First-principles data

Formula  Theory  Remark  Result
single Ni impurity on a lattice site in the uppermost plane of the stepped (211) surface of Rh  rev-vdW-DF2  this method missed its lab check on pure metals  substitutional defect formation energy E_f (μ_Ni from ferromagnetic bulk Ni, μ_Rh from bulk Rh) -0.14 eV; seg. energy (ref. like site at depth 4.5 Å, negative favors this site) -0.36 eV
Si_Al in Al3Ti(110) (Al termination, depth 4.0 Å)  r²SCAN+rVV10 on rescaled rev-vdW-DF2 geometries  the same calculation in rev-vdW-DF2 missed its lab check on pure metals  Si_Al defect formation energy with chemical potentials from solid Si and solid Al -0.28 eV